1. unsupported 4-cation-layer (011) slab cleaved from ferroelectric o-HfO2 (Pca21), polar axis [001], no adsorbates: r2SCAN+rVV10 (remark: not checked against measurements) parent bulk phase energy with the monoclinic (P21/c) bulk set to zero 44.8 meV per cation
2. freestanding ZrO2 membrane with (100) faces and 8 cation layers, derived from the tetragonal P42/nmc polymorph, Miller indices referred to a 3.6 × 3.6 × 5.2 Å cell, NH substituted for O, 3 per 37 Å² surface cell on each side: r2SCAN on r2SCAN+rVV10 geometries (remark: not checked against measurements) parent bulk phase energy with the monoclinic (P21/c) bulk set to zero 79.8 meV per cation
3. freestanding Hf0.5Zr0.5O2 membrane with (001) faces and 4 cation layers, derived from the tetragonal P42/nmc polymorph, indexing cell: 3.6 × 3.6 × 5.2 Å, cation order: alternating Hf/Zr planes, H2O coverage: 2 per 26 Å² cell on each face: r2SCAN on r2SCAN+rVV10 geometries (remark: not checked against measurements) parent bulk phase energy with the monoclinic (P21/c) bulk set to zero 113.7 meV per cation